formula  symmetry  system  method  result
Co$_2$PdNi (100) surface  I$\bar{4}$m2  5.4 Å thick film  PBEsol+DMFT  maximum long-time d-shell magnetic moment in the paramagnetic phase 1.872 μB; largest equal-time local magnetic moment of any d shell 1.964 μB
layered lithium niobite  -  -  PBEsol+DMFT  maximum long-time d-shell magnetic moment in the paramagnetic phase 0.000 μB; largest equal-time local magnetic moment of any d shell 1.510 μB
V$_3$Al  Pm$\bar{3}$n  -  PBEsol+DMFT  maximum long-time d-shell magnetic moment in the paramagnetic phase 0.462 μB; largest equal-time local magnetic moment of any d shell 1.947 μB; ratio of the quasiparticle effective mass to the band mass 1.420
TiZrCoSi2  F222  -  PBEsol+DMFT  maximum long-time d-shell magnetic moment in the paramagnetic phase 0.423 μB; largest equal-time local magnetic moment of any d shell 1.649 μB; ratio of the quasiparticle effective mass to the band mass 1.376